Simulation summary

Calculations on PdRuCr4 (No. 216) with r²SCAN yield a colour CIELAB (L*) of 86, a colour CIELAB (a*) of -1, a colour CIELAB (b*) of -1 and a colour CIELAB (C*) of 1.

With r²SCAN, we obtain for barium monogermanide (No. 63) a colour CIELAB (L*) of 70, a colour CIELAB (a*) of 1, a colour CIELAB (b*) of -4 and a colour CIELAB (C*) of 4.

Calculations on InAuCa (No. 62) with r²SCAN yield a colour CIELAB (L*) of 80, a colour CIELAB (a*) of -3, a colour CIELAB (b*) of -3 and a colour CIELAB (C*) of 5.

Calculations on ZnPt4La2Sb3 (No. 115) with r²SCAN yield a colour CIELAB (L*) of 73, a colour CIELAB (a*) of 1, a colour CIELAB (b*) of 2 and a colour CIELAB (C*) of 2.

With r²SCAN, we obtain for Y3Rh2Pt (P4/mmm) a colour CIELAB (L*) of 74, a colour CIELAB (a*) of 5, a colour CIELAB (b*) of 15 and a colour CIELAB (C*) of 16.

With r²SCAN, we obtain for GaMg14Y (No. 187) a colour CIELAB (L*) of 92, a colour CIELAB (a*) of 1, a colour CIELAB (b*) of 0.00 and a colour CIELAB (C*) of 1.

With r²SCAN, we obtain for Pd2Mg10Sr (No. 69) a colour CIELAB (L*) of 89, a colour CIELAB (a*) of -1, a colour CIELAB (b*) of 3 and a colour CIELAB (C*) of 4.

With r²SCAN, we obtain for Zr2MoPd (P4/mmm) a colour CIELAB (L*) of 81, a colour CIELAB (a*) of -3, a colour CIELAB (b*) of 0.00 and a colour CIELAB (C*) of 3.

Calculations on Ba2RhN (P4/mmm) with r2SCAN+rVV10 yield a colour CIELAB (L*) of 76, a colour CIELAB (a*) of -2, a colour CIELAB (b*) of 11 and a colour CIELAB (C*) of 12.

Calculations on Zr3AgS6 (No. 148) with r²SCAN yield a colour CIELAB (L*) of 65, a colour CIELAB (a*) of -2, a colour CIELAB (b*) of 1 and a colour CIELAB (C*) of 3.

Calculations on Mn3Ta2Ti (No. 123) with r²SCAN yield a colour CIELAB (L*) of 80, a colour CIELAB (a*) of 0.00, a colour CIELAB (b*) of -2 and a colour CIELAB (C*) of 2.

With r²SCAN, we obtain for WV5Si2 (No. 115) a colour CIELAB (L*) of 81, a colour CIELAB (a*) of -1, a colour CIELAB (b*) of 0.00 and a colour CIELAB (C*) of 1.

With r²SCAN, we obtain for ZnSc2 (No. 63) a colour CIELAB (L*) of 76, a colour CIELAB (a*) of 1, a colour CIELAB (b*) of -2 and a colour CIELAB (C*) of 2.

Calculations on Mo9Ta2 (No. 12) with r²SCAN yield a colour CIELAB (L*) of 81, a colour CIELAB (a*) of 1, a colour CIELAB (b*) of 1 and a colour CIELAB (C*) of 1.

With r²SCAN, we obtain for Y6Ge3Se2S (No. 12) a colour CIELAB (L*) of 65, a colour CIELAB (a*) of 3, a colour CIELAB (b*) of 1 and a colour CIELAB (C*) of 3.

With r²SCAN, we obtain for Zn15Rh2Sc2 (No. 166) a colour CIELAB (L*) of 81, a colour CIELAB (a*) of 3, a colour CIELAB (b*) of 6 and a colour CIELAB (C*) of 7.

Calculations on Cu3ZnFe4O12 (Im-3) with r2SCAN+U yield a colour CIELAB (L*) of 58, a colour CIELAB (a*) of 3, a colour CIELAB (b*) of -5 and a colour CIELAB (C*) of 6.

Calculations on IrZrB4 (No. 55) with r²SCAN yield a colour CIELAB (L*) of 74, a colour CIELAB (a*) of 2, a colour CIELAB (b*) of 1 and a colour CIELAB (C*) of 2.

With r²SCAN, we obtain for Cu5Ge (No. 155) a colour CIELAB (L*) of 85, a colour CIELAB (a*) of 3, a colour CIELAB (b*) of 4 and a colour CIELAB (C*) of 5.

Calculations on Tl6SeO12 (No. 148) with r²SCAN yield a colour CIELAB (L*) of 52, a colour CIELAB (a*) of 1, a colour CIELAB (b*) of 0.00 and a colour CIELAB (C*) of 1.

With r²SCAN, we obtain for Fe2NbHf (No. 123) a colour CIELAB (L*) of 80, a colour CIELAB (a*) of 0.00, a colour CIELAB (b*) of 2 and a colour CIELAB (C*) of 2.

With r²SCAN, we obtain for La2MnCuN (P4/mmm) a colour CIELAB (L*) of 74, a colour CIELAB (a*) of 1, a colour CIELAB (b*) of 2 and a colour CIELAB (C*) of 2.

With r²SCAN, we obtain for AlNi3Y2 (No. 194) a colour CIELAB (L*) of 82, a colour CIELAB (a*) of 2, a colour CIELAB (b*) of 4 and a colour CIELAB (C*) of 4.

With r²SCAN, we obtain for Y4Ni3Pt (Pm) a colour CIELAB (L*) of 80, a colour CIELAB (a*) of 0.00, a colour CIELAB (b*) of 1 and a colour CIELAB (C*) of 1.